DFT results

At the r²SCAN level, In2YSr [P4/mmm] shows a Drude plasma frequency of 4.28 eV, a square root of the mean-square Fermi velocity of 6.18 ×10⁵ m/s, a product of resistivity and mean free path of 18.1 ×10⁻¹⁶ Ω m², a smallest intraband plasma frequency of 3.91 eV, a largest intraband plasma frequency of 4.46 eV and a ρλ along the most favorable axis of 17.2 ×10⁻¹⁶ Ω m².
According to r²SCAN, SnInRh2 [P4/mmm] has a Drude plasma frequency of 5.83 eV, a square root of the mean-square Fermi velocity of 7.03 ×10⁵ m/s, a product of resistivity and mean free path of 11.2 ×10⁻¹⁶ Ω m², a smallest intraband plasma frequency of 4.89 eV, a largest intraband plasma frequency of 7.37 eV and a ρλ along the most favorable axis of 7.36 ×10⁻¹⁶ Ω m².
At the r²SCAN level, PtPd8Mn2 [C2/m] shows a Drude plasma frequency of 3.66 eV, a square root of the mean-square Fermi velocity of 2.76 ×10⁵ m/s, a product of resistivity and mean free path of 12.4 ×10⁻¹⁶ Ω m², a smallest intraband plasma frequency of 3.15 eV, a largest intraband plasma frequency of 3.99 eV and a ρλ along the most favorable axis of 10.0 ×10⁻¹⁶ Ω m².
According to r²SCAN, ZrPd2Au [I4/mmm] has a Drude plasma frequency of 4.54 eV, a square root of the mean-square Fermi velocity of 6.27 ×10⁵ m/s, a product of resistivity and mean free path of 15.7 ×10⁻¹⁶ Ω m², a smallest intraband plasma frequency of 4.32 eV, a largest intraband plasma frequency of 4.64 eV and a ρλ along the most favorable axis of 15.2 ×10⁻¹⁶ Ω m².
At the r²SCAN level, Ni2La3P2N3 [I4/mmm] shows a Drude plasma frequency of 3.09 eV, a square root of the mean-square Fermi velocity of 3.94 ×10⁵ m/s, a product of resistivity and mean free path of 22.0 ×10⁻¹⁶ Ω m², a smallest intraband plasma frequency of 1.19 eV, a largest intraband plasma frequency of 3.69 eV and a ρλ along the most favorable axis of 15.7 ×10⁻¹⁶ Ω m².
At the r²SCAN level, Al2Zn2Au4Sr3 [P-3m1] shows a Drude plasma frequency of 4.81 eV, a square root of the mean-square Fermi velocity of 6.36 ×10⁵ m/s, a product of resistivity and mean free path of 15.4 ×10⁻¹⁶ Ω m², a smallest intraband plasma frequency of 3.40 eV, a largest intraband plasma frequency of 5.38 eV and a ρλ along the most favorable axis of 12.7 ×10⁻¹⁶ Ω m².
At the r²SCAN level, PdRh3Ti8 [P4/mmm] shows a Drude plasma frequency of 3.50 eV, a square root of the mean-square Fermi velocity of 3.89 ×10⁵ m/s, a product of resistivity and mean free path of 16.0 ×10⁻¹⁶ Ω m², a smallest intraband plasma frequency of 2.43 eV, a largest intraband plasma frequency of 3.93 eV and a ρλ along the most favorable axis of 12.7 ×10⁻¹⁶ Ω m².
At the r2SCAN+rVV10 level, Sb4Te2Se [R-3m] shows a Drude plasma frequency of 0.68 eV, a square root of the mean-square Fermi velocity of 3.99 ×10⁵ m/s, a product of resistivity and mean free path of 467 ×10⁻¹⁶ Ω m², a smallest intraband plasma frequency of 0.48 eV, a largest intraband plasma frequency of 0.76 eV and a ρλ along the most favorable axis of 383 ×10⁻¹⁶ Ω m².
According to r²SCAN, CuNiHf4Sb2 [Pm] has a Drude plasma frequency of 2.56 eV, a square root of the mean-square Fermi velocity of 2.76 ×10⁵ m/s, a product of resistivity and mean free path of 22.7 ×10⁻¹⁶ Ω m², a smallest intraband plasma frequency of 1.35 eV, a largest intraband plasma frequency of 3.95 eV and a ρλ along the most favorable axis of 9.95 ×10⁻¹⁶ Ω m².
According to r²SCAN, FeZrSi2 [Pnma] has a Drude plasma frequency of 1.85 eV, a square root of the mean-square Fermi velocity of 3.02 ×10⁵ m/s, a product of resistivity and mean free path of 44.7 ×10⁻¹⁶ Ω m², a smallest intraband plasma frequency of 0.95 eV, a largest intraband plasma frequency of 2.35 eV and a ρλ along the most favorable axis of 29.8 ×10⁻¹⁶ Ω m².
At the r²SCAN level, PdZrAs [P-62m] shows a Drude plasma frequency of 2.59 eV, a square root of the mean-square Fermi velocity of 2.52 ×10⁵ m/s, a product of resistivity and mean free path of 20.9 ×10⁻¹⁶ Ω m², a smallest intraband plasma frequency of 2.13 eV, a largest intraband plasma frequency of 3.32 eV and a ρλ along the most favorable axis of 15.0 ×10⁻¹⁶ Ω m².
At the r²SCAN level, Ni2YSrAs2 [P-3m1] shows a Drude plasma frequency of 3.37 eV, a square root of the mean-square Fermi velocity of 5.65 ×10⁵ m/s, a product of resistivity and mean free path of 25.0 ×10⁻¹⁶ Ω m², a smallest intraband plasma frequency of 0.40 eV, a largest intraband plasma frequency of 4.12 eV and a ρλ along the most favorable axis of 16.8 ×10⁻¹⁶ Ω m².
According to r²SCAN, Au2Ag9Sb [P4/mmm] has a Drude plasma frequency of 6.64 eV, a square root of the mean-square Fermi velocity of 10.9 ×10⁵ m/s, a product of resistivity and mean free path of 12.6 ×10⁻¹⁶ Ω m², a smallest intraband plasma frequency of 6.61 eV, a largest intraband plasma frequency of 6.65 eV and a ρλ along the most favorable axis of 12.4 ×10⁻¹⁶ Ω m².
According to r²SCAN, Cu4CaSi2 [I4/mcm] has a Drude plasma frequency of 5.20 eV, a square root of the mean-square Fermi velocity of 7.62 ×10⁵ m/s, a product of resistivity and mean free path of 14.7 ×10⁻¹⁶ Ω m², a smallest intraband plasma frequency of 5.00 eV, a largest intraband plasma frequency of 5.56 eV and a ρλ along the most favorable axis of 12.6 ×10⁻¹⁶ Ω m².
At the r²SCAN level, GaZnAg6Sr2 [C2/m] shows a Drude plasma frequency of 4.06 eV, a square root of the mean-square Fermi velocity of 5.97 ×10⁵ m/s, a product of resistivity and mean free path of 19.2 ×10⁻¹⁶ Ω m², a smallest intraband plasma frequency of 3.45 eV, a largest intraband plasma frequency of 4.98 eV and a ρλ along the most favorable axis of 13.6 ×10⁻¹⁶ Ω m².
According to r²SCAN, Zn3Cu2Hf [P6/mmm] has a Drude plasma frequency of 4.79 eV, a square root of the mean-square Fermi velocity of 6.53 ×10⁵ m/s, a product of resistivity and mean free path of 14.7 ×10⁻¹⁶ Ω m², a smallest intraband plasma frequency of 4.22 eV, a largest intraband plasma frequency of 5.75 eV and a ρλ along the most favorable axis of 10.8 ×10⁻¹⁶ Ω m².